[PBEsol (partly with r2SCAN force constants) + T-matrix and Boltzmann transport] ZB gallium arsenide, magnesium interstitial (Mg_i), 1E20 defects/cc, defect charge +2, free-carrier scattering off (remark: the same calculation in r2SCAN missed its lab check on dopants that give free carriers; the defect's scattering is probably a little low): mean phonon-defect scattering rate from the force-constant change alone (0.5 THz) = 0.0072 ns⁻¹, mean phonon-defect scattering rate from the force-constant change alone (1 THz) = 0.18 ns⁻¹, mean phonon-defect scattering rate from the force-constant change alone (1.5 THz) = 3.3 ns⁻¹, mean phonon-defect scattering rate from the force-constant change alone (2 THz) = 34 ns⁻¹, mean phonon-defect scattering rate from the force-constant change alone (3 THz) = 71 ns⁻¹, mean phonon-defect scattering rate from the force-constant change alone (4 THz) = 91 ns⁻¹